Computed values

When grain-boundary diffusion of Al along the (20-21)[1-210] symmetric tilt boundary of hcp Ru is calculated with RPBE (remark: the same calculation in r2SCAN missed its lab check), the segregation energy from its most stable site in bulk Ru (negative if bound) is -0.57 eV.
We ran r2SCAN+rVV10 on a Cl atom (bonded to Si, and to Zr of the surface; one of 2 alike) of intact adsorbed SiCl4 on hydroxylated monoclinic ZrO2(-111), with 4.5 bridging OH per nm² (coverage 0.75 per nm²) (remark: partly dissociated, with a bond stretched by over 18%; a bond of the surface opens) and found that its bond length Cl-Si is 2.47 Å, its bond length Cl-Zr (to the surface) is 2.67 Å and its height above the adsorbate-free surface's top heavy atom is 0.7 Å.
When N on Se's site in cristobalite-like GeSe2 in I-42d is calculated with HSE06 (remark: a lower state may be missing; a charge may not be stable; the host's gap may be too narrow; not checked against measurements), the transition level above valence band (+1/0) is 0.11 eV and the transition level below conduction band (+1/0) is 2.33 eV.
We ran r2SCAN on HSE06 geometries on the oxygen vacancy neighboring a scandium atom occupying a hafnium lattice site in monoclinic hafnium(IV) oxide (charge 0, spin 1/2, on the O site with 3 Hf at a mean 2.08 Å, about C1 symmetry, nucleus: O with 3 Hf at 2.04 to 2.16 Å, 3.73 Å from the atom with the most spin) (remark: in a test radical the isotropic part was over 25% off the all-electron value) and found that its isotropic ¹⁷O hyperfine coupling a is -9.21 MHz and its axial ¹⁷O hyperfine coupling b (A∥ = a + 2b) is -1.73 MHz.
When wurtzite AlN with Si on 8.33% of the cation sites and C on 8.33% of the anion sites (stress-free, one quasi-random Al44Si4C4N44 cell, lowest unconstrained path found for polarization reversal in 48 formula units) is calculated with LDA (remark: not checked against measurements), the switching barrier is 99.1 meV per formula unit.
We ran PBEsol on HSE06 geometries on a lithium atom occupying a zinc lattice site neighboring a silver atom occupying a zinc lattice site in zincite (zinc monoxide) (Q = -1, S = 1/2, point group ~Cs) and found that its net spin on all the Ag atoms is 0.33 electrons, its net spin on all the Li atoms is 0.00 electrons, its net spin on all the O atoms is 0.59 electrons and its net spin on all the Zn atoms is 0.07 electrons.
We ran rev-vdW-DF2 on the band of the Si-O stretch of OH bonded to Si (mixed with the motion of the slab's own bonds; bend of OH bonded to Si; 7 modes per cell) at the reacting site after the step O-H* + MoO2Cl2 → O-MoO2Cl* + HCl on 4H-SiC(0001) with one Si–OH bond at every outermost Si atom (1.0 nm² surface cell) (remark: not checked against measurements; an idealized termination; the product may have lower forms) and found that its infrared intensity (per cell, field normal to the surface) is 60 km/mol.
When the band of the bend of OH bonded to Ga and In (mixed with the Ga-O stretch of OH bonded to Ga and In; the lower in wavenumber of 2 such; one mode per cell) at the reacting site after the step O-MoO2Cl* + H2O → O-MoO2(OH)* + HCl (earlier: MoO2Cl2 binds at O-H and loses Cl as HCl) on amorphous InGaZnO4 surface carrying 6.9 × 10¹⁴ OH/cm² (1.2 nm² surface cell) is calculated with r2SCAN+rVV10 (remark: one small patch, and a learned potential made the glass; the product may have lower forms), the share of the named motion in the band is 80 %.
When an O atom (bonded to 1 In and 2 Ga; 3.10 Å from the defect) at an O vacancy holding one H (charge +1; as H on metal; the missing O was bonded to 3 In and 1 Ga; nearest metals In at 2.5 Å, In at 2.5 Å, In at 2.7 Å, Ga at 2.7 Å and In at 3.0 Å) in amorphous indium-gallium oxide (1:1 In:Ga) is calculated with LAK on r2SCAN geometries (remark: such values missed their lab check; a learned potential made the glass; includes a lasting rearrangement of the glass), the quadrupole coupling C_Q of ¹⁷O is 4.80 MHz.
We ran optB88-vdW//rev-vdW-DF2 on the reaction SiH3CH3* → CH3* + SiH3* on Ni/Si-terminated NiSi(111) precovered with 1.9 (EtCp) per nm² (supercell area of 1.54 nm²) (remark: the same calculation in rev-vdW-DF2 missed its lab check on clean surfaces' barriers; only an estimate, as no saddle converged) and found that its activation barrier from the adsorbed reactant is 0.97 eV, its reverse activation barrier from the separately adsorbed products is 2.28 eV and its energy of the transition state relative to the gas-phase reactant is 0.66 eV.
When initially clean Ag(111) after adsorption of 20.8 H atoms per nm² (0.86 nm² supercell) is calculated with rev-vdW-DF2//r2SCAN+rVV10 (remark: a rebuilt layer, which a real surface needn't reach; r2SCAN+rVV10 missed its lab check on level shifts), the work function is 4.83 eV and the change in work function from the unmodified surface is 0.09 eV.
When the •As(Ga2As) dangling bond near the Al2O3/GaAs(001) interface with As termination (1.2 Å into the GaAs from interface 1, the upper As-terminated (001) face of GaAs against Al2O3, total charge 0, reaction: As• + H2O → As-OH + H) is calculated with r2SCAN (remark: one path at one site in one model; the released atom ends up bonded, not free; not checked against measurements), the forward barrier is 0.86 eV, the reverse barrier is 0.97 eV and the reaction energy (final less initial state) is -0.11 eV.